## Ba3 Hg10 In1 in Immm
r2SCAN+rVV10 results
volume: 27.8 Å³/atom

## 2H-TaTe2 in P6_3/mmc
r2SCAN+rVV10 results
width of the clear window above the lowest plasmon: 0.00 eV
width of the hyperbolic range of photon energy: 0.11 eV
chroma C*: 5
lightness L*: 67
redness a*: -5
yellowness b*: 1

## Al1 Cs1 H4 in I4_1/amd
r2SCAN meta-GGA results
strongest Raman line between 1500 and 3000 cm⁻¹: 1821 cm⁻¹
scattering efficiency of the strongest Raman line between 1500 and 3000 cm⁻¹: 368.5 10⁻⁹ per cm and steradian
scattering efficiency of all the Raman lines between 1500 and 3000 cm⁻¹, longitudinal ones aside: 516.7 10⁻⁹ per cm and steradian
share of the strongest Raman line between 1500 and 3000 cm⁻¹ in the spectrum's area: 57 %

## Li1 P1 Ru1 in P4/nmm
r2SCAN meta-GGA results
density: 5.05 g/cm³
energy above competing phases: -67 meV/atom
cohesive energy: 4.53 eV/atom
states at Fermi level: 0.28 per eV per atom

## GdMo2Al4 in I4/mmm
a learned potential, quasi-harmonic to first order, on a structure that the potential relaxed and DFT didn't results
mean linear thermal expansion at 300 K by a learned potential: 8.1 10⁻⁶/K
mean linear thermal expansion from 300 to 1000 K by a learned potential: 8.8 10⁻⁶/K
mean Grüneisen parameter at 300 K by a learned potential: 1.52
thermal pressure coefficient at 300 K by a learned potential: 3.28 MPa/K
thermal expansion along a at 300 K by a learned potential: 8.0 10⁻⁶/K
thermal expansion along b at 300 K by a learned potential: 8.0 10⁻⁶/K

## Mg3V2Al18 in Fd-3m
r2SCAN meta-GGA results
volume: 16.5 Å³/atom

## C6 Ca1 Li2 P1 in P3m1, wavelength: 633, thickness: 10
DFT (PBE) results
least plasma energy over polarisations: 0.35 eV
reflectance at 633 nm: 14 %
plasmonic quality −ε1/ε2 at 633 nm: 0.00
lightness L*: 47
redness a*: 1
yellowness b*: -12

## LaRe2Si2 in Imma
DFT (PBEsol) results
rise of pressure for each kelvin at fixed volume and 300 K by PBEsol: 2.71 MPa/K
absolute value of the mean linear thermal expansion at 300 K by PBEsol: 6.1 10⁻⁶/K

## rhombohedral Cr2S3 in R-3
r2SCAN meta-GGA results
hole mass in the heaviest direction: 1.20 mₑ
holes' distance to the next band at their edge: 0.06 eV
electrons' least distance to the next band, among the states near their edge: 0.00 eV
holes' least distance to the next band, among the states near their edge: 0.00 eV

## RbLiPb2Te3 in P-6m2
r2SCAN+rVV10 results
lowest optical vibration at Γ: 30 cm⁻¹
highest vibration at Γ, with the longitudinal shift: 365 cm⁻¹

## F4 Li1 Mo1 in Cmmm
a learned potential, at 300 K with vibrations, on a structure that the potential relaxed and DFT didn't results
volume at 300 K with vibrations by a learned potential: 11.93 Å³ per atom

## Ca1 H2 Rh1 in P4/mmm
r2SCAN meta-GGA results
resistivity at 300 K: 3.6 μΩ cm

## Ge2 Hf1 Te5 in Cmcm
r2SCAN+rVV10 results
formation energy: -0.38 eV/atom

## H1 La1 Te1 in P4/nmm
r2SCAN+rVV10 results
magnetic moment: 0.00 μB/atom

## trigonal kalsilite (KAlSiO4)
r2SCAN meta-GGA results
electronic permittivity: 2.37

## Hg7 Sb2 in R-3
r2SCAN+rVV10 results
theoretical band gap: 0.00 eV

## C2 Cs1 La1 N4 in R-3m
r2SCAN meta-GGA results
density: 3.66 g/cm³
energy above competing phases: 77 meV/atom
cohesive energy: 5.61 eV/atom

## P8 Pd1 W1 in P2/c
r2SCAN meta-GGA results
density: 5.29 g/cm³
energy above competing phases: 93 meV/atom
cohesive energy: 4.12 eV/atom
states at Fermi level: 0.24 per eV per atom

## As3 Ca5 in P6_3/mcm
r2SCAN+rVV10 results
formation energy: -1.33 eV/atom

## CaB2C6 in P6/mmm
PBEsol, Reuss's bound at 300 K results
Reuss bulk modulus at 300 K by PBEsol: 95.3 GPa

## LaIr2B2C in I4/mmm
DFT (PBE) results
volume: 13.2 Å³/atom

## cubic PbHfO3 in Pm-3m
r2SCAN+rVV10 results
formation energy: -2.77 eV/atom

## Al2 La1 O6 Y1 in R32
HSE06 hybrid DFT results
theoretical least direct gap: 6.19 eV

## Ba2 H2 N1 Na1 in R-3m
r2SCAN+rVV10 results
theoretical band gap: 1.91 eV

## Cl3 Li2 Na1 in Cmc2_1
DFT (PBEsol) results
largest longitudinal piezoelectric stress coefficient e: 0.78 C/m²
largest coupling k² of a plate's longitudinal thickness vibration: 40.1 %

## F8 Hg3 Nb2 O2 in P1
r2SCAN+rVV10 results
magnetic moment: 0.00 μB/atom

## Cl1 F1 Sn1 in Pnma
r2SCAN meta-GGA results
electronic permittivity by r2SCAN: 3.91

## As2 B1 Cs3 in Immm
r2SCAN+rVV10 results
density: 3.98 g/cm³
energy above competing phases: 20 meV/atom
cohesive energy: 2.99 eV/atom
experimental value: As2 B1 Cs3 (monoclinic): density 3.929 g/cm³ (single crystal, X-ray density)

## La4Ru3 in I-43d
r2SCAN meta-GGA results
formation energy: -0.12 eV/atom

## Cu2 O2 Sr1 in I4_1/amd
r2SCAN meta-GGA results
electronic permittivity by r2SCAN: 5.62

## CsK2Sb in Fm-3m
DD-RSH-CAM with spin-orbit coupling results
theoretical band gap: 1.95 eV
experimental value: band gap 1.0 eV (cubic, p-type photocathode)

## Cd1 I4 In2 in P2_1
r2SCAN+rVV10 results
density: 5.07 g/cm³
energy above competing phases: 40 meV/atom
cohesive energy: 2.34 eV/atom